DFT-PBEsol run on D022 VAl3, Pd_Al (site 1 of 2), substituted fraction x = 1/27 finished: substitution energy = 0.11 eV